DFT results

Task: estimate the DFT (r2SCAN) result for YPd3Au2 (Cmmm).
Answer: states at Fermi level with spin-orbit coupling 0.30 per eV per atom